First-principles data

r2SCAN+rVV10 run on Tl2MgPaSe4 (P2/m) finished: mean Bader basin volume V_Bader of Tl = 30.5 Å^3, mean Bader basin volume V_Bader of Mg = 6.5 Å^3, mean Bader basin volume V_Bader of Pa = 21.3 Å^3, mean Bader basin volume V_Bader of Se = 33.8 Å^3
r2SCAN meta-GGA run on Fe2PdO (Cm) finished: mean Bader basin volume V_Bader of Fe = 10.9 Å^3, mean Bader basin volume V_Bader of Pd = 19.3 Å^3, mean Bader basin volume V_Bader of O = 10.8 Å^3
r2SCAN meta-GGA run on TiTa3Se6 (P6322) finished: mean Bader basin volume V_Bader of Ti = 10.9 Å^3, mean Bader basin volume V_Bader of Ta = 14.7 Å^3, mean Bader basin volume V_Bader of Se = 25.1 Å^3
r2SCAN meta-GGA run on Sc4MnZn (P-1) finished: mean Bader basin volume V_Bader of Mn = 29.2 Å^3